Computed values

When GaTi₈Si₂ (C2/m) is calculated with DFT-r2SCAN, the plasma frequency is 1.60 eV, the rms Fermi velocity is 1.69 ×10⁵ m/s, the resistivity times mean free path is 35.1 ×10⁻¹⁶ Ω m², the lowest plasma frequency is 1.20 eV, the highest plasma frequency is 1.85 eV and the resistivity times mean free path along best axis is 27.7 ×10⁻¹⁶ Ω m².

We ran DFT-r2SCAN on AgMg₂Ca₃ (Cmmm) and found that its plasma frequency is 4.76 eV, its rms Fermi velocity is 5.63 ×10⁵ m/s, its resistivity times mean free path is 13.2 ×10⁻¹⁶ Ω m², its lowest plasma frequency is 4.39 eV, its highest plasma frequency is 4.95 eV and its resistivity times mean free path along best axis is 12.4 ×10⁻¹⁶ Ω m².

When Zr5Ga (Cmmm) is calculated with DFT-r2SCAN, the plasma frequency is 3.17 eV, the rms Fermi velocity is 2.71 ×10⁵ m/s, the resistivity times mean free path is 14.2 ×10⁻¹⁶ Ω m², the lowest plasma frequency is 3.13 eV, the highest plasma frequency is 3.19 eV and the resistivity times mean free path along best axis is 12.9 ×10⁻¹⁶ Ω m².

When Al₃Zn₅Ca₂ (Ibam) is calculated with DFT-r2SCAN, the plasma frequency is 5.62 eV, the rms Fermi velocity is 7.99 ×10⁵ m/s, the resistivity times mean free path is 13.0 ×10⁻¹⁶ Ω m², the lowest plasma frequency is 5.35 eV, the highest plasma frequency is 6.06 eV and the resistivity times mean free path along best axis is 11.8 ×10⁻¹⁶ Ω m².